First-principles data

LiBiPb2O6 [R3] | GGA-PBEsol | hole mass (harmonic mean over directions): 1.892 m_e
O3PbSe, free-standing 2D crystal, +3% equibiaxial in-plane strain | GGA-PBE | hole mass (harmonic mean over directions): 2.692 m_e